compound; space group; theory; density ρ [g/cm^3]; energy above the lowest-energy combination of other phases [meV atom⁻¹]; cohesive energy E_c [eV atom⁻¹]
Mn₃Cr₂S₆; C2/m; r2SCAN+rVV10; 4.05; 59; 4.35